First-principles data

a shorted capacitor of polar (Pca21) HfO2 (001) between Ti-ended TiN(111) electrodes, 8 cation planes thick, rock-salt TiN strained to fit the film, abrupt single-domain model, polarization counted from cubic fluorite, with 1/2 O removed and 1/2 F added for each outermost cation at its top interface, polarized away from the top interface, at the interface that the polarization points away from | r2SCAN+rVV10 (remark: not checked against measurements) | F(film)–Ti(electrode) contacts per unit interface area 5.1 per nm² | length of the shortest contact between fluorine in the film and titanium in the electrode 2.01 Å | interatomic distance averaged over F(film)···Ti(electrode) contacts 2.14 Å | O(film)–Ti(electrode) contacts per unit interface area 10.2 per nm² | length of the shortest contact between oxygen in the film and titanium in the electrode 2.04 Å | interatomic distance averaged over O(film)···Ti(electrode) contacts 2.10 Å